Computed values

When the K2S4SrZn2 (0 1 0) surface in C2/m (4.0 Å slab) is calculated with DFT (PBEsol), the E_vac − E_CBM is 2.04 eV.